First-principles data

With MACE-MPA-0 (machine-learned potential), we obtain for V_Sn× in rhombohedral Sn2SSe (R-3m) (28-atom supercell, elemental reference states) a formation energy of 0.36 eV. With r2SCAN, we obtain for Si_Ge× (6-fold site) in tetragonal Ni3IrGe2Si2 (I4mm) (32-atom supercell, elemental reference states) (remark: doubtful: it includes the strain energy of another functional's geometry) a formation energy of -0.54 eV. Calculations on P_Ga× (site 1 of 2) in monoclinic In2Ga2AlP5 (Cm) (30-atom supercell, elemental reference states) with PET-OMat-S+D3(BJ) (machine-learned potential) yield a formation energy of 2.36 eV. With PET-OMAD-S (machine-learned potential), we obtain for a neutral B interstitial in Zr3Ti2Si3 (P63/mcm) (32-atom cell, from the pure elements) a formation energy of -0.91 eV. With MACE-MPA-0+D3(BJ) (machine-learned potential), we obtain for V_Mg× (site 2 of 2) in trigonal Mg5ZnO6 (P31m) (36-atom supercell, elemental reference states) a formation energy of 7.28 eV. With PET-OMAD-S (machine-learned potential), we obtain for V_Zn× (12-fold site) in cubic SrZn13 (Fm-3c) (Zn-rich environment, 28 atoms per supercell) a formation energy of 0.17 eV. Calculations on V_Zn× (site 2 of 2) in orthorhombic CdZn3S2Se2 (Cmm2) (32-atom supercell, elemental reference states) with RPBE (remark: doubtful: it includes the strain energy of another functional's geometry) yield a formation energy of 2.87 eV. Calculations on a neutral P vacancy (site 2 of 2) in Al2PAs (R3m) (32-atom cell, from the pure elements) with PBE+D3(BJ) (remark: doubtful: it includes the strain energy of another functional's geometry) yield a formation energy of 4.34 eV. Calculations on V_Ni× (site 2 of 4) in monoclinic Ti3CoNi4Si4 (Pm) (24-atom supercell, elemental reference states) with r2SCAN (remark: doubtful: it includes the strain energy of another functional's geometry) yield a formation energy of 2.37 eV. Calculations on a neutral Hf vacancy in HfZr2CN2 (P3m1) (24-atom cell, from the pure elements) with PBEsol yield a formation energy of 5.76 eV. With PBEsol, we obtain for C_i× in face-centered cubic ruthenium (27-atom supercell, elemental reference states) (remark: doubtful: it includes the strain energy of another functional's geometry) a formation energy of -0.16 eV. With PET-OMat-S (machine-learned potential), we obtain for V_Ge× (site 3 of 5) in monoclinic SiGe5N8 (Pm) (28-atom supercell, elemental reference states) a formation energy of 8.83 eV. Calculations on V_Si× (next to 2 Si, 4 Ti and 3 Zr) in orthorhombic ZrTiSi2 (Pmn2_1) (32-atom supercell, elemental reference states) with PET-OMAD-S (machine-learned potential) yield a formation energy of 2.57 eV. With LDA, we obtain for a neutral Li interstitial in WS2 (P63/mmc) (24-atom cell, W-rich) (remark: doubtful: it includes the strain energy of another functional's geometry) a formation energy of -0.34 eV. Calculations on Ga_P× in monoclinic Ga3AlPAs3 (Pm) (32-atom supercell, elemental reference states) with PBEsol yield a formation energy of 2.46 eV. Calculations on V_Ga× in tetragonal BaLaGaO4 (I4mm) (35-atom supercell, elemental reference states) with PBE yield a formation energy of 7.24 eV. With SevenNet-0 (machine-learned potential), we obtain for V_N× in hexagonal TaNbN2 (P-6m2) (36-atom supercell, elemental reference states) a formation energy of 3.36 eV. Calculations on Pd_Pt× in L10 PtPd (in-plane strain: -0.5% biaxial, plane: (001), cell size: 32 atoms, μ_Pd at the Pd-rich limit) with PBEsol yield a formation energy of -0.02 eV. Calculations on V_Sc× in orthorhombic ScAl3N4 (Pmm2) (32-atom supercell, elemental reference states) with r2SCAN (remark: doubtful: it includes the strain energy of another functional's geometry) yield a formation energy of 8.82 eV. With MACE-MPA-0 (machine-learned potential), we obtain for a neutral Se vacancy in a sheet of GeSc2SeTe3 (28-atom cell, from the pure elements) a formation energy of 1.72 eV. Calculations on a neutral Se vacancy in Cd4SSeTe2 (P3m1) (32-atom cell, from the pure elements) with PET-OMat-S (machine-learned potential) yield a formation energy of 2.59 eV. Calculations on V_Si× (site 2 of 4) in monoclinic SnSi4C3Ge2 (Cm) (30-atom supercell, elemental reference states) with SevenNet-l3i5 (machine-learned potential) yield a formation energy of -0.25 eV. With PBEsol, we obtain for V_O× in low quartz (silica) (O-rich environment, 27 atoms per supercell) a formation energy of 5.42 eV. Calculations on V_O× (next to 1 Ge) in monoclinic HfGeZrTiO8 (C2) (24-atom supercell, elemental reference states) with MACE-MPA-0 (machine-learned potential) yield a formation energy of 3.98 eV. Calculations on Co_Ni× in orthorhombic IrCo2NiAl4 (Pmm2) (32-atom supercell, elemental reference states) with PBEsol yield a formation energy of 0.07 eV. With MACE-MPA-0 (machine-learned potential), we obtain for a neutral As-on-Al antisite (site 2 of 2) in Ga2AlAs3 (P1) (24-atom cell, from the pure elements) a formation energy of 1.87 eV. Calculations on Ga_Sb× (site 2 of 2) in orthorhombic In2Ga4P3Sb3 (Pmm2) (24-atom supercell, elemental reference states) with PET-MAD-S 1.6 (machine-learned potential) yield a formation energy of 0.87 eV. Calculations on V_S× (3-fold site) in rhombohedral antimony sulfide (R-3m) (in-plane strain: -0.5% biaxial, plane: (0001), cell size: 35 atoms, μ_Sb at the Sb-rich limit) with PBE+D3(BJ) yield a formation energy of 0.91 eV. Calculations on As_P× (next to 3 Al and 1 Ga) in monoclinic GaAl3P2As2 (Pm) (32-atom supercell, elemental reference states) with r2SCAN (remark: doubtful: it includes the strain energy of another functional's geometry) yield a formation energy of 0.17 eV. Experiment gives Sn (I41/amd) a vacancy formation energy of 0.5 eV (positron annihilation). Calculations on V_Sn× in alpha-tin (Fd-3m) (32-atom supercell, elemental reference states) with PBE+D3(BJ) (remark: doubtful) yield a formation energy of 1.68 eV. With PBE+D3(BJ), we obtain for Br_i× in orthorhombic GaSBr (Pmmn) (24-atom supercell, elemental reference states) a formation energy of 2.03 eV. Calculations on a neutral Sb-on-S antisite in Sb2SSeI2 (Pmn21) (24-atom cell, from the pure elements) with LDA (remark: doubtful: it includes the strain energy of another functional's geometry) yield a formation energy of 1.54 eV.